Simulation summary

According to GGA-PBE, CaMg2PBi in P3m1, #156 has a hole eff. mass (directional harmonic avg.) of 0.203 m_e.